Simulation summary

crystal & space group & system & theory & lattice constant a [Å] & lattice constant c [Å] & density [g/cm³] & mean distance to the nearest neighbour [Å] & shortest distance from Ta to its first shell of neighbours [Å] & longest distance from Ta to its first shell of neighbours [Å] \\
\hline
Ta3Ti3C4Si2 & P3m1 & +1.6% equibiaxial strain in (0001) & DFT-PBE & 3.178 & 17.54 & 8.558 & 2.255 & 2.180 & 2.254 \\